First-principles data

monoclinic HfO2, point defect Ba_Hf, total magnetization (μB): 0 for q = 0, 1 for q = -1 by DD-r2SCAN (remark: one charge is never the lowest (negative U); from an extrapolated curve; such barriers missed their lab check, and real ones can be far lower) -> classical barrier for electron capture at charge state 0 (configuration-coordinate diagram) 0.02 eV, nonradiative electron capture barrier in the Marcus approximation, charge state 0 before capture 0.11 eV
alpha-Al2O3 (R-3c), point defect Ru_Al, total magnetization (μB): 1 for q = -4, 0 for q = -5 by DD-r2SCAN (remark: one charge is never the lowest (negative U); an unsure charge correction; such barriers missed their lab check, and real ones can be far lower) -> classical barrier for electron capture at charge state -4 (configuration-coordinate diagram) 0.00 eV, nonradiative electron capture barrier in the Marcus approximation, charge state -4 before capture 0.00 eV
InGaZnO4 (P2/m), Mn on Ga's site, with its cations ordered, net spin 4 μB at charge 0 and 5 μB at charge -1 by HISS (remark: such barriers missed their lab check, and real ones can be far lower) -> classical barrier for electron capture at charge state 0 (configuration-coordinate diagram) 0.08 eV, nonradiative electron capture barrier in the Marcus approximation, charge state 0 before capture 0.08 eV, ΔE_b for hole capture, q = -1 (classical, from potential energy curves along the configuration coordinate) 0.49 eV, Marcus barrier height for hole trapping at the defect with charge -1 0.37 eV
4H-SiC (P63mc), Be on Si's site next to interstitial H, on the quasi-cubic site of Si, net spin 1 μB at charge 0 and 0 μB at charge -1, in a metastable form at charge -1 by HISS (remark: such barriers missed their lab check, and real ones can be far lower) -> classical barrier for electron capture at charge state 0 (configuration-coordinate diagram) 1.86 eV
beta-Ga2O3 (C2/m), Te on O's site, on the O site with 3 Ga neighbours at a mean 1.91 Å, net spin 0 μB at charge +6 and 1 μB at charge +5, in a metastable form at charge +6 by r²SCAN (remark: it has rearranged away from the named sites; the same atoms are lower as another defect; one charge is never the lowest (negative U); an unsure charge correction; the carrier changes its orbital on the way; the host also self-traps holes; such barriers missed their lab check, and real ones can be far lower) -> ΔE_b for hole capture, q = +5 (classical, from potential energy curves along the configuration coordinate) 0.23 eV, Marcus barrier height for hole trapping at the defect with charge +5 0.17 eV
wurtzite GaN (P63mc), Mo on Ga's site, net spin 1 μB at charge +2 and 2 μB at charge +1 by r²SCAN (remark: such barriers missed their lab check, and real ones can be far lower) -> classical barrier for electron capture at charge state +2 (configuration-coordinate diagram) 0.44 eV, nonradiative electron capture barrier in the Marcus approximation, charge state +2 before capture 0.42 eV, ΔE_b for hole capture, q = +1 (classical, from potential energy curves along the configuration coordinate) 0.03 eV, Marcus barrier height for hole trapping at the defect with charge +1 0.03 eV
low quartz (SiO2), nearest-neighbor O_i–H_i pair, net magnetization 1 μB (q = 0), 0 μB (q = -1), metastable geometry for q = -1 by HISS (remark: from an extrapolated curve; such barriers missed their lab check, and real ones can be far lower) -> ΔE_b for hole capture, q = -1 (classical, from potential energy curves along the configuration coordinate) 0.66 eV
Si2N2O (Cmc21), Al on Si's site, net spin 2 μB at charge +1 and 1 μB at charge 0 by DD-r2SCAN (remark: from an extrapolated curve; such barriers missed their lab check, and real ones can be far lower) -> ΔE_b for hole capture, q = 0 (classical, from potential energy curves along the configuration coordinate) 0.01 eV, Marcus barrier height for hole trapping at the defect with charge 0 0.01 eV